Within vdW-DF-cx, ordered BaSb₀.₅As₁.₅Bi (No. 1) (remark: doubtful: it includes the strain energy of another functional's geometry) is found to have a heat of formation of -0.51 eV/atom.